Q: What does r2SCAN+rVV10 give for a neutral Hᵢ center in Al₄Ni₂CoTi (P4/mmm, no. 123) (32-site supercell, all Δμ = 0 relative to the elemental phases) (remark: doubtful: it includes the strain energy of another functional's geometry)?
A: The ΔEf is 0.12 eV.

Task: estimate the DFT (LDA) result for H substituting for O in scheelite-type SrMoO4 (I41/a) (12.5% H).
Answer: net magnetic moment of the simulation cell (spin only) 1 μ_B

Q: What does LDA+U give for the CuFeO₃(0001) surface (R-3, no. 148) (d_slab = 4.5 Å) (remark: not the ground state)?
A: The net magnetization is 0.60 μB per atom.

Q: What does DFT-r2SCAN give for an In_Pd center (4-fold site) in Sn₄IrPd₃La₂ (C222, no. 21) (substitution level 1/9)?
A: The lattice constant a is 6.440 Å, the cell parameter along the b axis is 6.480 Å, the lattice constant c is 10.92 Å, the ⟨dNN⟩ (dopant site, 4-fold coordination) is 2.818 Å and the ΔV_atom/V_atom is 1.123 %.

Task: estimate the DFT-r2SCAN result for a Pb_Ta center in Pd₂Ta (Immm, no. 71) (substitution level 1/9).
Answer: lattice constant a 2.974 Å, cell parameter along the b axis 3.756 Å, lattice constant c 8.491 Å, ⟨dNN⟩ (dopant site, 12-fold coordination) 2.868 Å and ΔV_atom/V_atom 1.771 %

Task: estimate the DFT-r2SCAN result for AlZn₂Sc₂ (P4/mbm, no. 127).
Answer: lattice constant a 6.732 Å, lattice constant c 4.068 Å, D_calc 4.462 g cm⁻³, mean nearest-neighbour distance 2.630 Å and min. internuclear distance 2.468 Å

Q: What does DFT-r2SCAN give for a Cd_Al center in AlPtTi (P6₃/mmc, no. 194) (substitution level 1/12) (remark: doubtful: the k-mesh, or the interpolation on it, may be too coarse)?
A: The lattice constant a is 4.443 Å and the lattice constant c is 5.384 Å.

Task: estimate the DFT-PBEsol result for a Mn_Hf center in Ti₃HfC₂ (P-3m1, no. 164) (25% Mn substitution).
Answer: D(E) averaged from about 0.4 eV below to about 0.4 eV above EF 0.856 states/eV per atom, spin polarization ratio near the Fermi energy 0.60 %, net magnetic moment of the simulation cell (spin only) 2.042 μ_B and maximum atom-resolved spin moment 1.467 μ_B